Computed values

hybrid DFT (HSE06) run on O-vacancy–H complex near the interface of SiO2 on Si0.5Ge0.5(001) at its own relaxed lattice constant, d_int = 0.0 Å (in a-SiO2, from interface #1) (remark: one site in one model) finished: net spin moment (charge state +1) = 0.00 μB, length of the H atom's shortest bond, to Si (charge state +1) = 1.634 Å, intrinsic atomic orbital (IAO) charge of the H atom (charge state +1) = -0.21 e